{"compound": "triclinic magnesium metasilicate (MgSiO3)", "space_group": "P-1", "method": "r2SCAN", "energy relative to competing phases [meV atom⁻¹]": 37}
{"compound": "Lu2OCl4", "space_group": "P42/nnm", "method": "r2SCAN", "magnetic moment per atom [μB per atom]": 0.0}
{"compound": "vacancy on a fourfold site neighboring La in HfO2 for Δμ(O) = −4.1 eV", "method": "VASP (PBEsol, Makov-Payne)", "remark": "Fermi level 2 eV below the conduction edge", "defect formation energy (DFE) [eV]": 2.68}
{"compound": "rhombohedral TbNi3CuSn", "space_group": "R3m", "system": "(0001) surface plane", "method": "RPBE", "DFT-RPBE adsorption energy E_ads of C [eV]": 1.96, "DFT-RPBE adsorption energy E_ads of O [eV]": -0.45, "RPBE adsorption energy of C relative to that of O [eV]": 2.40}
{"compound": "CsNa3O2", "space_group": "C2/m", "method": "HSE06", "theoretical min. direct gap [eV]": 2.74}
{"compound": "rock-salt lead telluride", "experimental value": "smallest direct gap = 0.32 eV (rocksalt, 300 K, direct)", "method": "r2SCAN+rVV10", "theoretical min. direct gap [eV]": 1.02}
{"compound": "rhombohedral ZnAl2Se3S", "space_group": "R-3m", "method": "r2SCAN+rVV10", "magnetic moment per atom [μB per atom]": 0.0}
{"compound": "cubic ZrPtZn2", "space_group": "Fm-3m", "method": "r2SCAN", "volumetric mass density [g/cm³]": 11.11, "atomization energy per atom [eV/atom]": 4.17, "Fermi-level density of states [per eV per atom]": 0.319}
{"compound": "rhombohedral CsLaTe2", "space_group": "R-3m", "method": "r2SCAN+rVV10", "theoretical band-gap energy [eV]": 1.9}
{"compound": "NV⁻ in (+2, +2, −2)%-strained diamond with germanium impurities in the cap and back positions and a ¹³C isotope fraction of 0.57%", "method": "r2SCAN hyperfine tensors", "number of nuclear memories per center": 0.242}
{"compound": "cadmoselite (cadmium selenide)", "experimental value": "band gap = 1.73 eV (wurtzite)", "method": "HSE06", "theoretical min. direct gap [eV]": 1.54}
{"compound": "cubic ScMo3", "space_group": "Pm-3n", "system": "(110) surface plane", "method": "r2SCAN", "specific surface energy [J/m2]": 2.2}
{"compound": "tetragonal InSnF3", "space_group": "P4/nmm", "method": "HSE06", "theoretical band-gap energy [eV]": 4.0}
{"compound": "monoclinic LaSiTe", "space_group": "P21/m", "system": "NSP calculation", "method": "r2SCAN", "volume per atom [A^3/atom]": 27}
{"compound": "SnSe containing 10^19.3 Na atoms/cm³, grown at 490 °C and anion richness 1 (0 = anion-poor, 1 = anion-rich)", "method": "VASP (PBEsol)", "remark": "in holes, at the solubility limit", "doping limit in cm⁻³ (log10)": 20.63}
{"compound": "hexagonal ErNi2Sn", "space_group": "P63/mmc", "method": "r2SCAN", "volumetric mass density [g/cm³]": 9.80, "energy relative to competing phases [meV atom⁻¹]": 7, "Fermi-level density of states [per eV per atom]": 0.56}
{"compound": "YZn (B2) system at a degree of Zn richness of 0.8", "method": "PBE surface energies in the Wulff construction", "percentage of exposed {100} facets [%]": 11.8}
{"compound": "rhombohedral K4CaI6", "space_group": "R-3c", "method": "r2SCAN+rVV10", "volumetric mass density [g/cm³]": 3.49, "energy relative to competing phases [meV atom⁻¹]": 14, "atomization energy per atom [eV/atom]": 3.06}
{"compound": "hexagonal InGaO3", "space_group": "P63/mmc", "system": "(10-10) surface", "method": "band alignment in G0W0 (on r2SCAN's bands)", "G₀W₀ ionisation potential (IP) [eV]": 7.69, "depth of the G0W0 conduction band minimum below the vacuum level at the most stable surface [eV]": 4.01}
{"compound": "orthorhombic K3HfBeP3", "space_group": "Pmn21", "system": "NSP calculation", "method": "r2SCAN+rVV10", "volumetric mass density [g/cm³]": 3.30, "atomization energy per atom [eV/atom]": 3.59}
{"compound": "GaSb, doped with 10^17.6 cm⁻³ Si, grown at 625 °C with anion share 0.5 and 10^−2 bar of hydrogen, annealed at 450 °C", "method": "VASP (PBEsol)", "remark": "in holes, at the solubility limit", "doping limit in cm⁻³ (log10)": 20.17}
{"compound": "dolomite-type CaSn(BO3)2", "method": "r2SCAN+U, scaled to measurement", "Mn²⁺ emission energy (r2SCAN+U) [eV]": 2.27}
{"compound": "hexagonal W2CO2", "space_group": "P63/mmc", "method": "r2SCAN", "volumetric mass density [g/cm³]": 12.01, "energy relative to competing phases [meV atom⁻¹]": 28, "atomization energy per atom [eV/atom]": 7.15, "Fermi-level density of states [per eV per atom]": 0.05}
{"compound": "monoclinic V2Au6AlC", "space_group": "P2/m", "method": "r2SCAN", "volume per atom [A^3/atom]": 15}
{"compound": "Pt-covered Ru(0001) held at 300 °C under 5000 Pa", "method": "RPBE", "remark": "counted from water less hydrogen", "energy of adsorbed oxygen [eV]": 2.26}
{"compound": "monoclinic BiICl2", "space_group": "C2/m", "method": "HSE06", "theoretical band-gap energy [eV]": 3.3}
{"compound": "zinc-doped GaAs with a dopant concentration of 10^19.3 cm⁻³, annealed at 550 °C after growth at 720 °C, an anion share of 0 and a hydrogen partial pressure of 10^−1 bar", "method": "VASP (PBEsol)", "log10 of the hole concentration in cm⁻³": 19.30, "compensating charge density (log10 of the value in cm⁻³)": 12.47, "μ − μ_sat [eV]": -0.263}
{"compound": "LaBi3O4I4", "space_group": "Amm2", "method": "vdW-DF3-opt2", "heat of formation [eV/atom]": -1.5}
{"compound": "4H-SiC sample with 10^17.7 aluminum impurity atoms per cubic centimeter, grown at an anion share of 0.8 and a temperature of 1300 °C", "method": "Our DFT code (r2SCAN)", "remark": "an upper limit", "compensating charge density (log10 of the value in cm⁻³)": 12}
{"compound": "rhombohedral Sm2PaPO4", "space_group": "R-3m", "method": "r2SCAN", "volumetric mass density [g/cm³]": 8.06}
{"compound": "beta-magnesium sulfate", "method": "NEVPT2", "Ni²⁺ ³A_2 → ³T_2 transition energy [eV]": 0.79, "³T1(F) crystal-field transition energy of divalent nickel [eV]": 1.43, "ligand-field excitation energy to the ³T_1(P) state of nickel(II) [eV]": 3.11}
{"compound": "AcMgSi", "space_group": "P4/nmm", "system": "(001) surface", "method": "r2SCAN", "workfunction [eV]": 3.1}